With r²SCAN+rVV10+SOC, we obtain for Y5ScNi2Zn4 (space group C2/m) (under biaxial strain of +3% in the (001) plane) an average DOS within approximately ±0.4 eV of the Fermi level of 0.656 states/eV per atom.

With r2SCAN, we obtain for Au9ZnGa2 (space group P4/mmm) an average DOS within approximately ±0.4 eV of the Fermi level of 0.345 states/eV per atom.